Calculated properties

Crystal  Symmetry  Functional  Remark  Result  experimental value
zircon-type HfSiO4  -  r2SCAN+SOC  -  SOC-corrected r2SCAN band gap 5.99 eV  HfSiO4 (amorphous): band gap 6.0 eV
Zn5V  Cmmm, orthorhombic  DFT (r2SCAN)  -  distance between nearest zinc atoms 2.58 Å; nearest-neighbour V–Zn distance 2.68 Å  -
Sn2NiLa6  Fm-3m, cubic  DFT (r2SCAN)  -  per-atom electron population of the occupied La(5d) states 2.3; mean energy of the filled lanthanum 5d states measured from the Fermi level -1.60 eV; per-atom electron population of the occupied La(4f) states 0.2; mean energy of the filled lanthanum 4f states measured from the Fermi level -1.37 eV; per-atom electron population of the occupied Ni(3d) states 8.7; mean energy of the filled nickel 3d states measured from the Fermi level -3.16 eV  -
C17H16O5  P-1  r2SCAN+rVV10  -  CBM effective mass 42.00 mₑ  -
C6H4Cu2N2S2  Ama2, orthorhombic  r2SCAN+rVV10  -  m_h* along a 0.62 mₑ; effective hole mass parallel to b 1.8 mₑ; c-axis hole effective mass 3.3 mₑ  -
BaPuO8Te2  C2/m, monoclinic  r2SCAN+rVV10  -  ΔH_f -2.11 eV atom⁻¹  -
CrMo7  R-3m, rhombohedral  DFT (r2SCAN)  -  electric field gradient V_zz at Cr 0.36 ×10²¹ V/m²; EFG asymmetry parameter η at the Cr site 0.00; magnitude of C_Q(Cr) 1.30 MHz; highest Cr NQR frequency 0.648 MHz  -
Zn6Au3Sr2  P-62m, hexagonal  DFT (r2SCAN)  -  real relative permittivity (n² − k²) at 633 nm -17; imaginary part of the dielectric constant at a wavelength of 633 nm 16  -
6H-A phase of NiBa3Sb2O9  -  r2SCAN+U  -  average net Bader charge per Ba atom 1.61 e; average net Bader charge per Ni atom 1.42 e; average net Bader charge per Sb atom 2.97 e; average net Bader charge per O atom -1.35 e  -
Pr2Rh3Ge  R-3m  DFT (r2SCAN)  -  width of the hyperbolic frequency range 0.00 eV; average interband dielectric loss factor ε″ over the 800–2500 nm band 37  -
BaTiO3  Amm2  r2SCAN shifted to the HSE06 gap  -  direct absorption edge (α = 1 μm⁻¹) 4.23 eV; theoretical absorption onset relative to the band gap 0.48 eV; direct absorption edge (α = 10 μm⁻¹) 4.47 eV; coefficient of direct absorption for 589 nm light 0.00 per μm; limiting efficiency of a 0.5-micrometre-thick solar cell based on the direct absorption spectrum 0.0 %  -
HfPt5Ge  P4/mmm  DFT (r2SCAN)  metallic, and in good metals electrons carry most of the heat  Pugh's ratio B/G 2.63; longitudinal sound velocity 4.35 km/s; shear sound velocity 2.18 km/s; v_m 2.45 km/s; Debye temp. 288 K; κ_L,min 0.76 W/m-K  -
PaOI2  R3m, rhombohedral  r2SCAN+rVV10  -  per-atom electron population of the occupied Pa(6d) states 1.8; occupied Pa 6d band centre relative to the VBM -4.90 eV; per-atom electron population of the occupied Pa(5f) states 1.7; occupied Pa 5f band centre relative to the VBM -2.25 eV; per-atom electron population of the occupied O(2p) states 4.5; occupied O 2p band centre relative to the VBM -5.69 eV  -
C12H30N2O7  R3, rhombohedral  r2SCAN+rVV10 shifted to the HSE06 gap  -  refractive index n (λ → ∞) 1.58; electronic part of the relative permittivity (ε_el) 2.50; real refractive index (589 nm) 1.59; Δn(λ → ∞) 0.023; Δn(589 nm) 0.024; Abbe's number 70  -
AlWB4  Immm, orthorhombic  DFT (r2SCAN)  -  ρλ along the worst axis 11.5 ×10⁻¹⁶ Ω m²  -
Fe5Cr  Cmmm, orthorhombic  DFT (r2SCAN)  -  cell volume per atom 11.8 Å3/atom  -
Sn3Co2  P6_3/mmc, hexagonal  DFT (r2SCAN)  -  relative change in magnetic moment per unit volumetric strain, (dM/M)/(dV/V) 2.30; B 94.2 GPa  -
Ru2SrLiO8  C2/m, monoclinic  hybrid DFT (HSE06)  -  largest unsigned sphere-projected magnetic moment among ruthenium sites 0.61 μB; largest unsigned sphere-projected magnetic moment among oxygen sites 0.13 μB  -
Sr6P3F  Cmc21  r2SCAN+rVV10  -  plasma frequency 1.51 eV; root-mean-square Fermi velocity 3.00 ×10⁵ m/s; resistivity–mean free path product (ρλ) 67.2 ×10⁻¹⁶ Ω m²; lowest plasma frequency ω_p 1.19 eV; maximum plasma frequency 1.98 eV; ρλ product along the best axis 37.8 ×10⁻¹⁶ Ω m²  -
Cu2AgSiF8  P-1, triclinic  DFT (r2SCAN)  -  stiffness coefficient c11 64.9 GPa; stiffness coefficient c12 23.8 GPa; stiffness coefficient c13 28.8 GPa; stiffness coefficient c22 80.5 GPa; stiffness coefficient c23 38.9 GPa; stiffness coefficient c33 99.7 GPa  -
NpY2Na3S6  C2/m, monoclinic  r2SCAN shifted to the HSE06 gap  -  refractive index at 589 nm nearly normal to the ab plane 2.22; principal refractive index at 589 nm (27° from b) 2.46; principal refractive index at 589 nm (27° from a) 2.66  -
EuCO3  Pnma, orthorhombic  DFT (r2SCAN)  -  K_0 66 GPa  -
VK2F6  C2/m, monoclinic  r2SCAN+U  -  hole effective density of states (Nv) at 300 K 3.4e+20 per cm³; E(VB) − E(VB−1) in the spin channel of the valence-band maximum 2.74 eV; absolute VBM↑–VBM↓ separation 2.74 eV  -
alluaudite-type NaMn3H2P3O12  -  r2SCAN+U  -  magnitude of C_Q(H) 0.117 MHz; highest H NQR frequency 0.096 MHz  -